triclinic DyPd7Au4(1 0 0) surface (P-1) by RPBE => surface energy γ 0.9 J/m^2
hexagonal Ba3SrNb2O9(10-11) surface (P6_3/m) by DFT-r2SCAN (remark: perhaps lowered by a distortion) => surface energy γ 1.0 J/m^2
rhombohedral Mg6Al7(10-11) surface (R-3m) by DFT-r2SCAN => surface energy γ 0.8 J/m^2
ThCr2Si2-type SrRh2As2(0 0 1) surface by DFT-r2SCAN => surface energy γ 0.7 J/m^2